Simulation summary

| crystal | space group | system | experiment | theory | remark | valence band maximum below the vacuum level [eV] |
|---|---|---|---|---|---|---|
| CdHgSTe | P3m1 | (11-20) surface, 6.6 Å film | - | r2SCAN+D3(BJ) | - | 5.8 |
| Ga4 In2 S5 Se1 | - | Cd atom occupying a Ga lattice site (Cd_Ga) (site 1 of 4) in a sheet, 1 in 12 | - | DFT-PBEsol | - | 5.9 |
| rutile-type SiO2 | - | (110) face, 5.9 Å film | SiO2 (amorphous): ionisation energy = 9.4 eV | HSE06@PBE | - | 9.5 |
| Hf2ZrS4Te2 | - | neutral Te-on-Hf antisite in a sheet, 36-atom cell | - | PBE+rVV10L | - | 5.6 |
| rhombohedral ordered CaSe0.5Te0.5 | R3m, rhombohedral | (11-20) face, 7.1 Å film | - | DFT-r2SCAN | - | 5.1 |
| rutile GeO2 | - | (110) face, 6.3 Å film | - | DFT-PBE | - | 8.0 |
| Ge1 S1 | - | 2D form | - | DFT-PBEsol | doubtful: it relaxed to a cell whose proportions differ from the given one's by over 8% | 5.0 |
| monoclinic ordered Hf0.5Ti0.5O2 | P21/m, monoclinic | (010) face, 5.8 Å film | - | DFT-PBEsol | - | 7.6 |
| tetragonal Al1 As2 Ga2 P1 | I-4m2, tetragonal | (100) face, 4.0 Å film | - | DFT-PBE | - | 5.3 |
| orthorhombic tin sulfide (SnS) | Pnma, orthorhombic | (110) face, 7.5 Å film | SnS (Pnma): ionisation energy = 4.71 eV (single crystal, 300 K, XPS) | WC | - | 5.1 |
| hexagonal indium sulfide (InS) | P63/mmc, hexagonal | 2D form, 2 layers | - | revPBE+D3(BJ) | - | 6.0 |
| CdMgS2 | P3m1 | (11-20) surface, 4.1 Å film | - | HSE06@PBE | - | 7.2 |
| rocksalt KF | - | (001) face, 8.1 Å film | KF (Fm-3m): ionisation energy = 10.44 eV (photoelectric threshold) | HSE06@PBE | - | 7.8 |
| 2H-AlP | - | (10-10) face, 6.7 Å film | - | r2SCAN+rVV10 | - | 6.0 |
| Cd2HgS2Te | P3m1 | (11-20) surface, 6.4 Å film | - | HSE03 | - | 5.8 |
| gallium arsenide (GaAs) | - | slab model of the (110) surface, about 8 Å thick, with N for the outermost As | - | MS2 | - | 5.1 |
| TaNO | C2/m | (001) surface, 19.2 Å film | - | DFT-PBE | - | 6.1 |
| monoclinic magnesium cadmium oxide (Mg5CdO6) | C2/m, monoclinic | (100) face, 9.2 Å film | - | DFT-PBE | - | 4.4 |
| zircon-type LuPO4 | - | (110) face, 9.6 Å film | - | HSE06@PBE | - | 8.9 |
| orthorhombic magnesium zinc oxide (Mg2ZnO3) | Immm, orthorhombic | (010) face, 8.5 Å film | - | PBEsol+D3(BJ) | - | 4.9 |
| wolframite InTaO4 | P2/c | (001) surface, 10.4 Å film | - | DFT-r2SCAN | - | 7.0 |
| rhombohedral C1 Ge1 Sn2 | R3m, rhombohedral | (11-20) face, 7.8 Å film | - | DFT-PBE | - | 4.1 |
| orthorhombic rubidium aluminum oxide (RbAlO2) | Pna21, orthorhombic | (100) face, 8.5 Å film | - | DFT-r2SCAN | - | 3.3 |
| monoclinic Hf1 S2 Se2 Sn1 | Pm, monoclinic | 2D form, 2 layers | - | DFT-HSE06 | doubtful | 6.3 |
| antifluorite Mg2Sn | Fm-3m, cubic | (111) face, 7.9 Å film | - | DFT-PBE | - | 3.5 |
| monoclinic ordered In0.5Ga0.25Al0.25N | Cm, monoclinic | (010) face, 8.4 Å film | - | BLYP | - | 5.1 |
| gallium nitride (GaN) | - | (10-10) face, 11.2 Å film | GaN (P63mc): ionisation energy = 7.5 eV (p-type; sum of electron affinity and band gap) | optB88-vdW | - | 5.8 |
| orthorhombic ordered Hf0.5Zr0.25Ti0.25NBr | Fmm2, orthorhombic | 2D form, 2 layers | - | HSEsol | doubtful | 7.2 |
| TiO2(B) | - | (100) face, 5.8 Å film | TiO2 (anatase, I41/amd): ionisation energy = 7.3 eV (valence band maximum relative to vacuum) | PBE+U | - | 7.8 |
| Bi3 Sb1 Te6 | - | neutral Sb-on-Bi antisite (Sb_Bi) (site 3 of 3) in a sheet, 20-atom cell | - | HSE06@PBE | - | 5.5 |
| beta-GaTe | - | 2D form, 1 layer | GaTe (C2/m): ionisation energy = 4.95 eV | DFT (LDA) | - | 5.5 |
| orthorhombic ordered Sn0.5Ge0.5Se0.5Te0.5 | Pmc21, orthorhombic | 2D form, 2 layers | - | HSE06@PBE | doubtful | 4.5 |